| Formula | Symmetry | Functional | Result |
|---|---|---|---|
| BaZrIr6Si4 | P6/mmm | SCAN | density of electronic states g(E) within roughly 0.4 eV on either side of the Fermi level 0.332 states/eV per atom |
| PbSnNF | Amm2 | SCAN | effective mass of electrons 0.26 m_0 |